DFT results

* Hf$_{12}$Re$_5$Os$_4$Au$_5$ [P4/mmm, no. 123]: r2SCAN meta-GGA density 17.40 g/cm^3, formation energy ΔE$_{cp}$ relative to the most competing phases 14 meV/atom, cohesive energy 6.88 eV/atom, density of states at the Fermi energy 0.47 per eV per atom
* ThSiC2 [I-42d]: r2SCAN meta-GGA density 8.42 g/cm^3, formation energy ΔE$_{cp}$ relative to the most competing phases 292 meV/atom, cohesive energy 6.58 eV/atom
* YBi$_2$ScO$_8$ [P2/c, no. 13]: r²SCAN+rVV10 density 7.22 g/cm^3, formation energy ΔE$_{cp}$ relative to the most competing phases 39 meV/atom, cohesive energy 5.25 eV/atom
* rock-salt TaC [Fm-3m]: r2SCAN meta-GGA density 14.43 g/cm^3, cohesive energy 8.47 eV/atom, density of states at the Fermi energy 0.299 per eV per atom [experiment: density 14.5 g/cm³ (cubic, 293 K), cohesive energy 8.485 eV per atom (NaCl-type)]
* tetraarsenic trisulfide [P2$_1$3, no. 198]: r²SCAN+rVV10 density 3.47 g/cm^3, cohesive energy 3.18 eV/atom [experiment: As4S3 (dimorphite (II), Pnma): density 3.6 g/cm³ (synthetic)]
* Cs$_2$TeF$_6$ [Fm-3m, no. 225]: r²SCAN+rVV10 density 4.42 g/cm^3, formation energy ΔE$_{cp}$ relative to the most competing phases 74 meV/atom, cohesive energy 3.68 eV/atom
* Sr11HgZn24O36 [P2/m]: HSE06 hybrid DFT density 6.17 g/cm^3
* Nb$_2$Ge [I4/mcm, no. 140]: r2SCAN meta-GGA density 8.40 g/cm^3, formation energy ΔE$_{cp}$ relative to the most competing phases 85 meV/atom, cohesive energy 6.01 eV/atom, density of states at the Fermi energy 0.62 per eV per atom
* Cd$_2$Al$_6$Te$_{11}$ [C2, no. 5]: r²SCAN+rVV10 density 4.84 g/cm^3, formation energy ΔE$_{cp}$ relative to the most competing phases 12 meV/atom, cohesive energy 3.31 eV/atom
* CsYAc2Sb2Te2 [R-3m]: r²SCAN+rVV10 density 6.20 g/cm^3, formation energy ΔE$_{cp}$ relative to the most competing phases 30 meV/atom, cohesive energy 4.51 eV/atom
* Be8BCl3F16 [P6/m]: r2SCAN meta-GGA density 1.75 g/cm^3, formation energy ΔE$_{cp}$ relative to the most competing phases 20 meV/atom, cohesive energy 5.09 eV/atom
* Y$_2$Si$_3$O$_3$N$_4$ melilite: DFT (PBEsol) density 4.34 g/cm^3, formation energy ΔE$_{cp}$ relative to the most competing phases 42 meV/atom